First-principles data

With GGA-PBEsol, we obtain for Heusler Co2NbAl [Fm-3m] an ω_p for majority-spin electrons of 2.8 eV, a majority-spin electronic density of states N_↑(E_F) of 0.24 per eV per atom, an e–ph coupling parameter λ_maj of majority-spin electrons of 0.25 and a λ_tr (majority spin) of 0.27.

With r²SCAN, we obtain for orthorhombic MgUB2O7 [Pbcm] a Mg rms displacement from equilibrium along a, ⟨u_a²⟩^(1/2), at 298 K of 0.070 angstrom, an RMS atomic displacement (Mg, b axis, 298 K) of 0.073 angstrom, an rms thermal displacement of Mg atoms parallel to c at 298 K of 0.097 angstrom, a U rms displacement from equilibrium along a, ⟨u_a²⟩^(1/2), at 298 K of 0.063 angstrom, an RMS atomic displacement (U, b axis, 298 K) of 0.072 angstrom and an rms thermal displacement of U atoms parallel to c at 298 K of 0.079 angstrom.

With r²SCAN, we obtain for orthorhombic SrBiO2Cl [Cmcm] an ion-clamped dielectric constant of 3.88, a lattice contribution to the static dielectric constant of 10.0, a refractive index of 1.97, an optical birefringence of 0.167, a reflectance in the transparent region below the gap of 0.106 and an electronic polarizability volume of 11.7 Å³ per formula unit.

With r2SCAN+SOC, we obtain for Ag2InGaSe4 [I-4] (remark: The undoped crystal's own electrons and holes change the coefficient by 10 μV/K or more up to 10¹⁸ per cm³ at 600 K and up to 10¹⁹ at 900 K, and the second set's often at heavier doping and lower temperature too. Those values, of which some even have their sign reversed, hang on the gap, and on giving electrons and holes the same relaxation time. r2SCAN usually makes a gap too narrow. HSE06 gives these bands a gap of 1.15 eV) an intrinsic charge-carrier density (n_i, 600 K) of 3.6e+16 cm⁻³ and an intrinsic charge-carrier density (n_i, 900 K) of 6e+17 cm⁻³.

With r2SCAN+rVV10, we obtain for VTe [P4/nmm] (remark: without LO-TO splitting) an ω_max(Γ) of 299 1/cm.

Calculations on rhombohedral Ag2Al5 [R-3m] with r²SCAN yield a ħω_ph at 50% of cumulative ρ(77 K) of 14 meV.

Calculations on CuAlBr4 [P-42c] (at 300 K) with r2SCAN+rVV10 yield a median mean free path of heat carriers of 15 nm, a median group velocity of heat-carrying phonons of 1.5 km/s and a median relaxation time τ of the heat carriers of 8.9 ps.

Calculations on SbB3O6 [C2] with r²SCAN yield a phonon free energy at 50 K of 114 meV/atom, a phonon free energy at 100 K of 112 meV/atom, a phonon free energy at 200 K of 106 meV/atom, a phonon free energy at 298 K of 94 meV/atom, a phonon free energy at 600 K of 31 meV/atom and a phonon free energy at 1000 K of -100 meV/atom.

Calculations on rhombohedral FrGeCl3 [R3m] with r2SCAN+rVV10 yield a single-axis rms displacement u_rms (Fr, 298 K) of 0.186 angstrom, a single-axis rms displacement u_rms (Ge, 298 K) of 0.136 angstrom and a single-axis rms displacement u_rms (Cl, 298 K) of 0.190 angstrom.

Calculations on monoclinic FeGe [C2/m] (temperature: 600 K) with r²SCAN yield a frequency ω at which the normalized cumulative κ_L of 100 nm grains reaches 50% of 88 1/cm and a frequency ω at which the normalized cumulative κ_L of 100 nm grains reaches 90% of 215 1/cm.

With r²SCAN, we obtain for trigonal Ba3HfSn2O9 [P-3m1] a relative change in cell parameter a (%) for a relative volume change of 1% of 0.33 and a relative change in cell parameter c (%) for a relative volume change of 1% of 0.33.

With r2SCAN+SOC, we obtain for monoclinic Zr2TiSe6 [C2/m] (remark: The undoped crystal's own electrons and holes change the coefficient by 10 μV/K or more up to 10¹⁹ per cm³ at 300 K, up to 10²⁰ at 600 K and up to 10²⁰ at 900 K, and the second set's often at heavier doping and lower temperature too. Those values hang on the gap, and on giving electrons and holes the same relaxation time. r2SCAN usually makes a gap too narrow. HSE06 gives these bands a gap of 0.47 eV) a Seebeck coefficient S (undoped, DOS scattering, 300 K) of 196 uV/K, a Seebeck coefficient S (undoped, DOS scattering, 600 K) of 128 uV/K and a Seebeck coefficient S (undoped, DOS scattering, 900 K) of 110 uV/K.

With r²SCAN, we obtain for orthorhombic CaLaGaO4 [Pnma] (temperature: 600 K) an a-axis phonon thermal conductivity κ_ph of 2.5 W m-1 K-1, a b-direction phonon thermal conductivity k_ph of 4.1 W m-1 K-1 and a lattice thermal conductivity along the c axis of 3.4 W m-1 K-1.

With r²SCAN, we obtain for monoclinic AgAl(SeO4)2 [C2/m] a formation energy relative to the convex hull of 0.0 meV/atom, an E_coh of 4.02 eV atom⁻¹ and a calculated density of 4.49 g/cm3.

Calculations on orthorhombic Sn3GeO8 [Immm] (temperature: 300 K) with r²SCAN yield a median mean free path of heat carriers of 65 nm, a median group velocity of heat-carrying phonons of 3.7 km/s and a median relaxation time τ of the heat carriers of 16 ps.

Calculations on BaCaAs2 [P-62m] with r2SCAN+SOC (remark: The undoped crystal's own electrons and holes change the coefficient by 10 μV/K or more up to 10¹⁹ per cm³ at 300 K, up to 10²⁰ at 600 K and up to 10²⁰ at 900 K, and the second set's often at heavier doping and lower temperature too. Those values, of which some even have their sign reversed, hang on the gap, and on giving electrons and holes the same relaxation time. r2SCAN usually makes a gap too narrow. HSE06 gives these bands a gap of 0.46 eV) yield an undoped Seebeck coefficient at 300 K of -238 uV/K, an undoped Seebeck coefficient at 600 K of -189 uV/K and an undoped Seebeck coefficient at 900 K of -171 uV/K.

With r²SCAN, we obtain for cubic perovskite KZnF3 a phonon free energy at 50 K of 40 meV/atom, a phonon free energy at 100 K of 37 meV/atom, a phonon free energy at 200 K of 22 meV/atom, a phonon free energy at 298 K of -4 meV/atom, a phonon free energy at 600 K of -122 meV/atom and a phonon free energy at 1000 K of -338 meV/atom.

With r²SCAN, we obtain for CaAgP [Pnma] (at 600 K) a force from third-order IFCs as % of that from second-order IFCs at classical thermal displacements of 28, a percent 4-phonon contribution to τ⁻¹ of heat-carrying phonons of 25 and a 100 × κ_C/(κ_P + κ_C) of 24.

With r²SCAN, we obtain for tetragonal TiAl3 [I4/mmm] (temperature: 300 K) a median phonon group velocity (heat-carrying modes, κ_max direction) of 2.5 km/s and a median heat-carrier lifetime in the most thermally conductive direction of 10 ps.

With r2SCAN+SOC, we obtain for trigonal WSeS [P-3m1] (remark: The undoped crystal's own electrons and holes change the coefficient by 10 μV/K or more up to 10¹⁸ per cm³ at 900 K, and the second set's often at heavier doping and lower temperature too. Those values hang on the gap, and on giving electrons and holes the same relaxation time. r2SCAN usually makes a gap too narrow. HSE06 gives these bands a gap of 1.33 eV) a σ/τ at zero doping and T = 600 K of 0.00078 ×10¹⁸ per Ω m s and a σ/τ at zero doping and T = 900 K of 0.030 ×10¹⁸ per Ω m s.

Calculations on monoclinic Cu2ZnGeTe2S2 [C2] with r²SCAN yield an average electronic permittivity ε_el of 11.79.

With r2SCAN+rVV10, we obtain for defect chalcopyrite MgGa2Se4 (remark: without LO-TO splitting) an ω_max(Γ) of 291 1/cm.

Calculations on tetragonal BaTb2PdO5 [P4/mbm] (temperature: 600 K) with r²SCAN yield a κ_L of 1.9 W m-1 K-1, an isotopically pure lattice thermal conductivity of 1.9 W m-1 K-1, a polycrystalline lattice thermal conductivity (100 nm grain size) of 1.7 W m-1 K-1, a phononic thermal diffusivity of 0.67 mm²/s, an isochoric heat capacity Cv of 2.82 MJ/(m³ K) and an anharmonic phonon linewidth as a percentage of phonon frequency (weighted by heat capacity) of 6.7.

With r2SCAN+U and HSE06, we obtain for tetragonal K6Co2O5 [P42/mnm] a centre of the most intense infrared absorption band of 590 1/cm, an integrated IR intensity (strongest peak) of 1488 km/mol, an IR intensity summed over all modes of 5085 km/mol and a highest polar LO phonon frequency of 684 1/cm.